[DFT (PBEsol)] TaVO5 in I4mm (remark: doubtful: it includes the strain energy of another functional's geometry): formation energy = -2.4 eV/atom
[DFT-LDA] Zr2WHfSe8, atomically thin sheet: work function = 5.3 eV
[SCAN] HfGeO4 in Cmmm: mean electron effective mass = 0.36 m_e
[HSE06@PBE] TaNbO5 in Pmn21, (001) plane strained biaxially by +1.5%: calculated band gap = 4.0 eV
[DFT (PBEsol)] PbSiGe2 in P-4m2: formation energy = 0.2 eV/atom
[GW (G0W0@PBEsol)] GaAlN2 in P3m1, -1.5% biaxial strain in the (0001) plane: calculated smallest direct gap = 3.787 eV
[HSE06@PBE] Bi2InSb3Te9, atomically thin sheet (remark: doubtful): electron affinity = 4.4 eV
[PET-OMat-S (machine-learned potential)] LiScS2 in R-3m: volume = 18 Å³/atom